Computed values

We ran RPBE on NH adsorbed on TiN(111), with a full layer of NH in the places of the next N (coverage 1.08 per nm², intact) (remark: an idealized termination; a bond of the surface opens) and found that its shortest interfacial N-Ti bond, adsorbate N to substrate Ti is 1.72 angstrom.